## SrCs2F4 [I4/mmm], +0.5% (001) biaxial strain
HISS+SOC results
remark: without LO-TO splitting
maximum zone-center phonon frequency (no LO-TO splitting): 352 cm^-1

## BeHg4Se5 [I-4]
N12 results
remark: without LO-TO splitting
maximum zone-center phonon frequency (no LO-TO splitting): 471 cm^-1